Computed values

| crystal | case | method | interatomic distance R(Sn-C) for the bond cleaved during the reaction [Å] | Mayer bond order for the tin–carbon bond that undergoes cleavage in the reaction | interatomic distance R(H-F) for the bond cleaved during the reaction [Å] | Mayer bond order for the hydrogen–fluorine bond that undergoes cleavage in the reaction | r_Sn–F (bond formed during the reaction) [Å] | Mayer bond index of the Sn-F bond that the reaction creates |
|---|---|---|---|---|---|---|---|---|
| pre-reaction complex of the gas-phase protolysis Sn(CH₃)₃F + HF → Sn(CH₃)₂F₂ + CH₄ | singlet spin state | ωB97X-D3(BJ) | 2.11 | 1.07 | 0.96 | 0.88 | 3.37 | 0.06 |